First-principles data

Ta3Ru3GeSi2 (P-62m) | DFT (PBEsol) | elastic stiffness coefficient c33 348.6 GPa | elastic stiffness coefficient c44 117.9 GPa | Poisson's ratio (Voigt–Reuss–Hill average) 0.312 | aggregate compressional wave velocity VP 5.725 km s⁻¹ | transverse sound velocity vt of the polycrystalline aggregate 2.992 km s⁻¹ | Debye characteristic temperature from elastic data 406.9 K
SrCa3FePtO8 (Amm2) | DFT (PBEsol) | E_form -2.15 eV per atom